We ran RPBE on the (010) surface of LaNiGa3 (space group Cmmm) and found that its RPBE adsorption energy of H is -0.14 eV, its OH adsorption energy (RPBE) is -0.38 eV and its H adsorption energy minus OH adsorption energy (RPBE) is 0.24 eV.